KSrHg₂ (space group P4/mmm, no. 123) / anisotropic Eliashberg theory in PBEsol / superconducting critical temperature Tc (anisotropic Migdal–Eliashberg): 1.8 K
ScAg₂Al (space group Fm-3m, no. 225) / anisotropic Eliashberg theory in PBEsol / superconducting critical temperature Tc (anisotropic Migdal–Eliashberg): 0.0 K
KRh₂As₂ (space group I4/mmm, no. 139) / anisotropic Eliashberg theory in PBEsol / superconducting critical temperature Tc (anisotropic Migdal–Eliashberg): 0.0 K
LaYRh₆H₂ (space group Fm-3m, no. 225) / anisotropic Eliashberg theory in PBEsol / superconducting critical temperature Tc (anisotropic Migdal–Eliashberg): 1.0 K
LiCu₂Al (space group Fm-3m, no. 225) / anisotropic Eliashberg theory in PBEsol / superconducting critical temperature Tc (anisotropic Migdal–Eliashberg): 0.0 K
RhTe₂ (rhodium ditelluride) (space group Pnnm, no. 58) / anisotropic Eliashberg theory in PBEsol / superconducting critical temperature Tc (anisotropic Migdal–Eliashberg): 3.3 K; vs experiment: RhTe2 (phase not stated): superconducting temperature 1.51 K
ScRhH (space group P4/mmm, no. 123) / anisotropic Eliashberg theory in PBEsol / superconducting critical temperature Tc (anisotropic Migdal–Eliashberg): 0.0 K
NaSrPt2H6 (space group P4/mmm) / anisotropic Eliashberg theory in PBEsol / superconducting critical temperature Tc (anisotropic Migdal–Eliashberg): 1.1 K
ThGa2 (space group I41/amd) / anisotropic Eliashberg theory in PBEsol / superconducting critical temperature Tc (anisotropic Migdal–Eliashberg): 0.0 K; vs experiment: superconducting temperature 2.56 K (Cc type, tetragonal)
BaPdSb₂ (space group Cmcm, no. 63) / anisotropic Eliashberg theory in PBEsol / superconducting critical temperature Tc (anisotropic Migdal–Eliashberg): 0.0 K
Zr₂Nb₃Se (space group P4/nmm, no. 129) / anisotropic Eliashberg theory in PBEsol / superconducting critical temperature Tc (anisotropic Migdal–Eliashberg): 10.0 K
ordered SrSn₀.₂₅Si₀.₇₅ (space group Pmm2, no. 25) / anisotropic Eliashberg theory in PBEsol / superconducting critical temperature Tc (anisotropic Migdal–Eliashberg): 0.0 K